According to HSE06, a Zn substitutional on Si (Zn_Si) in 3C-SiC (3C polytype, charge -1, spin 1/2, about C3v symmetry, nucleus: C with 3 Si at 1.86 Å and 1 Zn at 2.19 Å, with the most spin) has an isotropic ¹³C hyperfine coupling a of 55.3 MHz, an axial ¹³C hyperfine coupling b (A∥ = a + 2b) of 47.9 MHz, a net spin on the atom (in its Voronoi cell) of 0.510 electrons, a net s spin on the atom (in its PAW sphere) of 0.017 electrons and a net p spin on the atom (in its PAW sphere) of 0.270 electrons.
At the HSE06 level, a substitutional Os impurity (Os_C) in cubic diamond (C) (charge +1, spin 1/2, about D2d symmetry, nucleus: C with 4 C at 1.53 to 1.55 Å, 3.93 Å from the atom with the most spin, mean of 4 alike) shows an isotropic ¹³C hyperfine coupling a of 4.35 MHz, an axial ¹³C hyperfine coupling b (A∥ = a + 2b) of 1.06 MHz, a net spin on the atom (in its Voronoi cell) of 0.006 electrons, a net s spin on the atom (in its PAW sphere) of 0.001 electrons and a net p spin on the atom (in its PAW sphere) of 0.004 electrons.